A C atom (bonded to H, O and 2 C; one of 4 alike) of intact adsorbed Ti(OiPr)4 on surface-hydroxylated m-HfO2(-111) (2.3 OH_t and 2.3 OH_br per nm²) (at a coverage of 0.57/nm²) was studied in r²SCAN ΔSCF on r²SCAN+rVV10 geometries (remark: its lab check passed, but had no case like this), where its C 1s binding energy (referenced to the vacuum level of the adsorbate-free surface, calibrated to one measured line) equals 291.20 eV.
Within PBEsol ΔSCF on r²SCAN+rVV10 geometries, a C atom (in C3H6O2; bonded to 2 O and C, and to C of the surface) of reacted EtCOOH (turned into C4H9O2 (with CH3 from the slab, on Si)) on amorphous SiO2 (OSiMe3: 2.1 nm⁻², OH: 2.1 nm⁻²) (at a coverage of 0.69/nm²) (remark: its lab check passed, but had no case like this; one small patch, and a learned potential made the glass; the surface is metastable, as it has a lower form; other products may be lower) is found to have a C 1s binding energy (referenced to the vacuum level of the adsorbate-free surface, calibrated to one measured line) of 292.59 eV.